DFT results

According to Meep, on r2SCAN with the gap of HSE06, Bi5Ru2O12 (space group C2/m) has a wire-grid extinction ratio at 365 nm of 8.5 dB and a wire-grid transmittance at 365 nm of 79 %.
At the r²SCAN level, Hf$_{2}$Ga (space group I4/mcm) shows a width of the hyperbolic range of photon energy of 0.00 eV, a chroma C* of 7, a lightness L* of 70, a redness a* of 5, a yellowness b* of -5 and a least plasma energy over polarisations of 3.46 eV.
At the r2SCAN+rVV10 level, the (100) surface of o'-P2O5 (space group Pnma) shows an ionization potential of 9.92 eV.
According to r2SCAN+rVV10, MoPt$_{2}$ (space group Immm) has a density of 17.98 g/cm³, an energy above competing phases of -71 meV/atom, a cohesive energy of 6.47 eV/atom and a states at Fermi level of 0.59 per eV per atom.
At the r2SCAN+rVV10 level, (NO$_{2}$)TaF$_{6}$ (space group Cmmm) shows a net moment of 0.00 μB per atom.
According to r²SCAN, DyAlCO (space group P63mc) has a lattice thermal conductivity in its best direction at 300 K by the Boltzmann equation in r2SCAN of 18.26 W/(m K).
At the r²SCAN level, CaZnTeS (space group P3m1) shows a bulk modulus of 38 GPa.
At the a learned potential level, GaAl$_{2}$P$_{3}$ (space group P3m1) (pair: Al Ga) shows a cost of the cheapest exchange of two atoms by a learned potential, in cells that it relaxed and DFT didn't of 0.00 eV and a height of the lowest other order in the smallest cells, or in any if it lies clearly below the crystal, by a learned potential, in cells that it relaxed and DFT didn't of 0.0 meV per atom.
According to r2SCAN+rVV10, CuAlSiSe$_{4}$ (space group I-4) has a lattice thermal conductivity in its best direction at 300 K by the Boltzmann equation in r2SCAN of 8.07 W/(m K).
According to r²SCAN, Y$_{3}$RuCu$_{2}$ (space group P-3m1) (spin-orbit: if heavy) has a resistivity at 300 K of a square wire 8 nm wide in r2SCAN, with any correction for spin-orbit coupling of 29.8 μΩ cm.
According to r²SCAN, Mg$_{6}$Se$_{5}$S (space group C2/m) has a volume of 19.9 Å³ per atom.
At the AMSET, without screening, in r2SCAN with spin-orbit coupling level, PbSnO$_{3}$ (space group R-3) (temperature: 900, carriers: electrons, doping: 19) shows a mobility of electrons at 900 K by AMSET of 2 cm²/(V s), a Seebeck coefficient with 10¹⁹ electrons per cm³ at 900 K by AMSET of -568 μV/K and a peak power factor with electrons at 900 K by AMSET of 6.5 μW/(cm K²).
At the r²SCAN level, a (201)-oriented surface of MgAl (space group P4/mmm) shows a surface energy of 0.84 J/m².
At the r2SCAN+rVV10 level, Ba$_{12}$Ga$_{3}$O$_{4}$ (space group Im-3) shows a volume of 33.4 Å³ per atom.
At the r²SCAN level, CaAg$_{2}$Al (space group Pnma) shows a net moment of 0.00 μB per atom.
At the r²SCAN level, MgPd$_{2}$In$_{3}$ (space group P-4m2) (spin-orbit: if heavy) shows a logarithmic mean energy of the phonons that couple in r2SCAN, with any correction for spin-orbit coupling of 11.1 meV and a product of λ and the phonons' mean square energy in r2SCAN, with any correction for spin-orbit coupling of 68 meV².